Sn4S5 (I4/m, no. 87), under biaxial strain of +2.4% in the (110) plane by HSEsol => calculated bandgap 0.00 eV
GaSrP (P4/nmm, no. 129) by MS-B86bl => calculated bandgap 0.00 eV